First-principles data

Formula	Symmetry	Theory	Mean Bader charge (Mg) [e]	Mean Bader charge (C) [e]	Mean Bader charge (O) [e]
tetragonal Mg3O7C2	I-42m, No. 121	r2SCAN meta-GGA	1.76	2.40	-1.44